Calculated properties

Compound; Symmetry; System; Functional; Remark; Result
reaction C2H2* → 2 CH* on Si-terminated tetragonal MoSi2(112) precovered with 7.3 Si per nm²; -; supercell area of 1.24 nm²; harmonic transition-state theory on RPBE//rev-vdW-DF2; "the barrier may be too high, as the path starts above the reactants' lowest state; the surface itself rearranges; counts from the reactant's rearranged layer; the top may be too high, as its layer is in a higher form than the reactant's; the search may have missed a lower arrangement of the layer"; "log10 of the backward rate constant in s⁻¹ (300 °C, per site at unit coverages) 0.3; log10 of the reaction probability per collision from the gas (300 °C) -4.5"
rutile SnO2; P42/mnm; Ag on Sn's site, in its lowest form at each charge; HSE06; "the supercell may bias an open shell's anisotropy; not checked against measurements"; "slope of the formation energy with tensile biaxial strain in the (001) plane (charge 0) 50 meV/%; slope of the formation energy with tensile strain under uniaxial stress along [100] (charge 0) 10 meV/%"
clean W(110) vs. methylated amorphous SiO2 as a proxy for SiOCH, with Si-CH3 and OH densities of 2.8 and 1.4 nm⁻²; -; "initial uptake of pentakis(dimethylamido)tantalum after the inhibitor aniline (100 Pa; a layer with a one-molecule gap in each cell wherever it stays), precursor supplied at 10 Pa"; transition-state theory on optB88-vdW//r2SCAN+rVV10 (no better than guessing on published processes); "r2SCAN+rVV10 missed its lab check on sticking probabilities; first steps on ideal surfaces, not a film's selectivity; one patch of a glass that a learned potential made; the limits are for a further step that takes 1 s or no time; the slab may have a lower form; this approach missed its lab check on selectivity; uptake on SiOCH is rough; uptake on W(110) is rough"; "lower limit of log10 of the uptake rate on W(110) over that on SiOCH (150 °C) -7.4; lower limit of log10 of the uptake rate on W(110) over that on SiOCH (250 °C) -10.2; lower limit of log10 of the uptake rate on W(110) over that on SiOCH (350 °C) -12.1; upper limit of log10 of the uptake rate on W(110) over that on SiOCH (150 °C) -5.6; upper limit of log10 of the uptake rate on W(110) over that on SiOCH (250 °C) -6.5; upper limit of log10 of the uptake rate on W(110) over that on SiOCH (350 °C) -7.0"
oxygen vacancy (V_O) in amorphous gallium zinc oxide with Ga:Zn = 2:1; -; structure 5, 168 atoms per cell; HISS; "a learned potential made the glass; not checked against measurements; corrected for the glass's own relaxation"; transition level below conduction band (+2/0, between each charge's most stable site) 0.43 eV
polar Pca2₁ phase of ZrO2 with 6.25 cat.% Ge; -; (111)-oriented film at 0% epitaxial strain, biaxial, one Zr30Ge2O64 special quasirandom structure, uniform switching through the t-phase; HSE06 on r2SCAN+rVV10 geometries; not checked against measurements; switching barrier 17.3 meV per formula unit
O interstitial in an O-enriched TiN(001)/a-Al2O3/TiN(001) stack (+5.2 O/nm²); -; d = 2.1 Å from the electrode's outermost plane, interface 2, 8.6×10¹³ cm^-2; r2SCAN; "one site in one model; the defect moves or rebonds away from this site; includes another atom's leaving its site; includes a wider rearrangement of the stack; not checked against measurements"; formation energy at the electrode's Fermi level (against O2 molecules) -1.87 eV
gas-phase reaction SiMe3(OiPr) → SiHMe3 + Me2CO; -; -; transition-state theory on CCSD(T)//PBE0-D3(BJ); not checked against measurements; "log10 of the high-pressure rate constant in s⁻¹ (200 °C) -20.2; log10 of the high-pressure rate constant in s⁻¹ (300 °C) -14.4; log10 of the high-pressure rate constant in s⁻¹ (400 °C) -10.3"
reaction Sc(Me-amd)3* → Sc(Me-amd)2* + Me-amd* on Al/Sc-terminated Al3Sc(111); -; Me-amd: N,N'-dimethylacetamidinate; r2SCAN+rVV10//rev-vdW-DF2; this method puts whole depositions too far uphill; reaction energy (each species adsorbed separately) -0.36 eV
isolated neutral V–Br atom pair; -; lowest-energy state found, zero impact parameter, as a function of c.m. collision energy; scalar-relativistic PBE0; not checked against measurements; "distance of closest approach (at 1 eV) 1.756 Å; distance of closest approach (at 3 eV) 1.686 Å; distance of closest approach (at 10 eV) 1.527 Å; distance of closest approach (at 30 eV) 1.308 Å; distance of closest approach (at 100 eV) 1.036 Å; distance of closest approach (at 300 eV) 0.795 Å"
amorphous In-Ga-Zn-O (In:Ga:Zn = 2:1:3); -; "O atom (bonded to 3 In and 1 Zn; 2.70 Å from the defect) at interstitial H (charge -1; as H on metal; nearest metals Zn at 1.6 Å, Zn at 1.9 Å, Zn at 2.1 Å, Zn at 2.3 Å and Zn at 3.0 Å)"; r2SCAN; "not checked against measurements; a learned potential made the glass; usually not the lowest form at this charge; without the cell's charged background, about 0.2 eV higher per unit of positive charge; with the core hole its sign may differ"; "initial-state O 1s binding-energy shift (relative to its element's mean in the defect-free film) -0.39 eV; initial-state O 1s binding-energy shift (relative to the same atom without the defect) -0.19 eV"
Pca2₁ HfO2 with 6.25% Y on cation sites, compensated by vacancies on 1.56% of O sites; -; (111) growth plane, -2% biaxial strain, disorder represented by a single quasi-random Hf30Y2O63 supercell; r2SCAN+rVV10; not checked against measurements; "lattice constant a 5.194 Å; lattice constant b 5.000 Å; lattice constant c 5.051 Å"
bare TiN(100); -; Si atom (bonded to 4 F, and to N of the surface) of intact adsorbed SiF4, coverage 0.86 per nm²; RPBE ΔSCF on r2SCAN+rVV10 geometries; not checked against measurements; core-level Si 2p3/2 binding-energy shift (relative to Si bonded to 4 F in gaseous SiF4, after adding the adsorbate-free surface's work function) -5.09 eV
amorphous InGaZnO4 (cooled at 270 K/ps); -; "O atom (bonded to 1 In and 2 Ga; 2.45 Å from the defect) at an O vacancy holding two H (charge 0; as two H on metals; the missing O was bonded to 2 In and 2 Ga; nearest metals Ga at 1.8 Å, In at 2.1 Å, Ga at 2.4 Å, In at 2.5 Å and In at 3.6 Å)"; LAK on r2SCAN geometries; "such values missed their lab check; a learned potential made the glass"; quadrupole coupling C_Q of ¹⁷O 4.11 MHz
clean Co(0001) surface; -; band of the up-and-down vibration of H bonded to three Co (one mode per cell) at the reacting site after the step EtSH → SEt* + H* (EtSH dissociates at a bond to H), 0.8 nm² surface cell; r2SCAN+rVV10; "such values missed their lab check in r2SCAN+rVV10; the product may have lower forms"; "harmonic wavenumber 1196 cm-1; harmonic wavenumber with D in place of H 850 cm-1"
second transition state in the aqueous cleavage of the Ga-O bond of GaF2(H2O)-OGa(OH)2(H2O) (a cluster model of Ga2O3) by H2O2 (keeping its O-O bond); -; "3 further explicit waters, etchant at 1 mol/L, a path on which the metal first binds the new group; at this point: Ga-O breaks"; B3LYP-D4/C-PCM; -; "Ga-O distance (bond to the leaving group) 3.126 Å; magnitude of the imaginary frequency 48 cm-1"
gaseous BCl2(acac); -; name: (acetylacetonato)dichloroborane; binary-encounter-Bethe (BEB) theory on Hartree-Fock orbitals with an ωB97M-V threshold; not checked against measurements; "electron-impact ionization rate coefficient (Maxwellian electrons, kT = 2 eV) 3.6e-16 m³/s; electron-impact ionization rate coefficient (Maxwellian electrons, kT = 3 eV) 3.3e-15 m³/s; electron-impact ionization rate coefficient (Maxwellian electrons, kT = 5 eV) 2.3e-14 m³/s; electron-impact ionization rate coefficient (Maxwellian electrons, kT = 10 eV) 1.3e-13 m³/s"
hydroxylated β-Ga2O3(010) surface (5.8 terminal OH nm⁻², 5.8 bridging OH nm⁻²); -; "reaction O-H* + O-GaEt2* → (O)2GaEt* + C2H6 (later ligand exchange; following O-H* + GaEt3 → O-GaEt2* + C2H6; the grafted Ga is bonded to one O and one OH of the surface), 1.37 nm² supercell"; r2SCAN+rVV10; -; "zero-point correction to the activation barrier -0.13 eV; zero-point correction to the reaction energy (to the separated products) 0.00 eV"
clean Ru(0001) surface; -; "(cyclopentadienyl)tris(dimethylamido)hafnium adsorbed on a full inhibitor layer of acetylacetone (enol) (bound by Hacac → C5H7O2* + ½ H2; 2.5 per nm²), less one molecule per cell,, 1.57 nm² surface unit cell, gas-phase pressure of 10 Pa"; transition-state theory on optB88-vdW//r2SCAN+rVV10; "not checked against measurements; with estimated vibrations"; log10 of the equilibrium fractional coverage by the intact molecule, ignoring reactions (250 °C) -4.1
the aqueous cleavage of the Si-O bond of Si(OSiH3)2F-OSiH3 (a cluster model of SiO2) by water (helped by F⁻); -; 3 further explicit waters, etchant at 1 mol/L, associative path; r2SCAN-D4/SMD//B3LYP-D4; this method missed its lab check; Gibbs energy of the product complex relative to the separated reactants (25 °C) 20.1 kJ/mol
CH3C(CH2)NC(CH3)NC(CH3)CH3 adsorbed on Ni-terminated δ-Ni2Si(100) (axes b < a < c); -; -; rev-vdW-DF2; this method missed its lab check on binding energies; "harmonic free energy of adsorption at 10 Pa (200 °C) -1.24 eV; harmonic free energy of adsorption at 10 Pa (300 °C) -0.89 eV; harmonic free energy of adsorption at 10 Pa (400 °C) -0.55 eV"
(110) ZnF2 surface; -; reaction Zn* + F* + Hacac(g) → Zn(acac)* + HF(g) at a top Zn atom (originally bonded to 5 F), 1.65 nm² supercell; RPBE//r2SCAN+rVV10; not checked against measurements; reaction energy of the ligand's uptake 0.48 eV
(33-61) boundary between twin-related grains of WC-type TaN; -; -; r2SCAN + Landauer transport; "this method missed its lab check on pure metals' clean boundaries; sensitive to the cell, as the crystal has few channels"; "specific resistance of one spin channel alone (spin up) 209 fΩ m²; specific resistance of one spin channel alone (spin down) 694 fΩ m²"
free-standing (001) slab of polar orthorhombic (Pca21) Hf0.5Zr0.5O2 with 12 cation layers; -; c-axis polarization, alternating hafnium and zirconium planes, uptake of 1 OH⁻ per 26 Å² on the positive face and as many H⁺ on the negative face; r2SCAN+rVV10; not checked against measurements; "mean cation Bader charge in cation layer 1 (counted from the polarization's positive face) 2.63 e; mean cation Bader charge in cation layer 2 (counted from the polarization's positive face) 2.67 e; mean cation Bader charge in cation layer 3 (counted from the polarization's positive face) 2.67 e; mean cation Bader charge in cation layer 4 (counted from the polarization's positive face) 2.67 e; mean cation Bader charge in cation layer 5 (counted from the polarization's positive face) 2.67 e; mean cation Bader charge in cation layer 6 (counted from the polarization's positive face) 2.67 e"
isolated neutral Al–Sn atom pair; -; lowest-energy state found, zero impact parameter, as a function of c.m. collision energy; scalar-relativistic PBE0; not checked against measurements; "distance of closest approach (at 1 eV) 1.963 Å; distance of closest approach (at 3 eV) 1.829 Å; distance of closest approach (at 10 eV) 1.590 Å; distance of closest approach (at 30 eV) 1.313 Å; distance of closest approach (at 100 eV) 1.018 Å; distance of closest approach (at 300 eV) 0.783 Å"
tungsten; Im-3m; B atoms dispersed at random in the lattice interstices, c = 12.0/100 per lattice site; PBEsol; -; "typical distance from B to the nearest B 3.44 Å; typical distance from B to the nearest W 2.02 Å; typical distance from W to the nearest W 2.63 Å"
the gas-phase dissociation HfCl3(OAc)⁺ → HfCl2(OAc) + Cl⁺; -; -; ωB97M-V//ωB97X-D3(BJ); not checked against measurements; dissociation energy at 0 K 7.85 eV
gaseous AcOnBu; -; name: butyl acetate; r2SCAN-D4//ωB97X-D3(BJ); "not checked against measurements; the ion is at best metastable"; adiabatic electron affinity (the anion is in loosely held pieces) -0.01 eV
amorphous In-Ga-Zn-O (In:Ga:Zn = 5:1:6); -; "In atom (bonded to 5 O; to 6 O without the defect; 3.44 Å from the defect) at an O vacancy (charge +2; the missing O was bonded to 1 In, 1 Ga and 1 Zn; nearest metals Zn at 2.4 Å, Ga at 2.7 Å, In at 2.8 Å, Zn at 3.2 Å and Zn at 3.3 Å)"; r2SCAN; "not checked against measurements; a learned potential made the glass; without the cell's charged background, about 0.2 eV higher per unit of positive charge; with the core hole its sign may differ"; "initial-state In 1s binding-energy shift (relative to its element's mean in the defect-free film) -0.17 eV; initial-state In 1s binding-energy shift (relative to the same atom without the defect) -0.18 eV"
interstitial-type O defect near the boundary of non-crystalline HfO2 on non-crystalline In3GaZn2O8; -; 5.8 Å into the amorphous In3GaZn2O8 from interface 2, bonded to 1 O at charge +2, bonded to 1 Ga + 2 In + 1 Zn at charge -2, Fermi level at the VBM of amorphous In3GaZn2O8, against O2 molecules; HSE06; "one site in one model; the defect moves or rebonds away from this site; not converged with the cell's size; not checked against measurements"; "formation energy (charge +1) 0.51 eV; formation energy (charge -2) 4.43 eV"
a free-standing (101) film of 4 cation layers cut from polar orthorhombic (Pca21) HfO2; -; polar axis c, with 1 × (OH⁻ added on the positive face and H⁺ added on the negative face) per 36 Å² cell; HSE06 on r2SCAN+rVV10 geometries; "not checked against measurements; sensitive to the arrangement of H; the k-mesh can miss a band edge"; "ionisation energy (polarization's positive face) 6.85 eV; ionisation energy (polarization's negative face) 6.95 eV; electron affinity (polarization's positive face) 1.46 eV; electron affinity (polarization's negative face) 1.56 eV; calculated band gap (counting any surface states) 5.39 eV"
yttrium and niobium co-doped tetragonal-phase ZrO2 (P42/nmc), at 6.25% and 6.25% of cation sites, respectively; -; ε_xx = ε_yy = 0% referred to the polar phase's (001) plane, this phase's own lowest-energy orientation, one SQS realization, Zr28Y2Nb2O64; r2SCAN; not checked against measurements; calculated band gap (counting any defect levels) 3.81 eV
BN; F-43m; interstitial P, charge +3, no free-carrier scattering, 1e20 defects/cm³; PBEsol (partly with r2SCAN force constants) + T-matrix and Boltzmann transport; "the same calculation in r2SCAN missed its lab check on dopants that give free carriers; the defect's scattering is probably a little low; from a small supercell, whose images affect the defect strongly"; "mean phonon-defect scattering rate from the force-constant change alone (3 THz) 0.75 ns⁻¹; mean phonon-defect scattering rate from the force-constant change alone (4 THz) 2.6 ns⁻¹; mean phonon-defect scattering rate from the force-constant change alone (6 THz) 19 ns⁻¹; mean phonon-defect scattering rate from the force-constant change alone (8 THz) 97 ns⁻¹; mean phonon-defect scattering rate from the force-constant change alone (12 THz) 240 ns⁻¹; mean phonon-defect scattering rate from the force-constant change alone (16 THz) 160 ns⁻¹"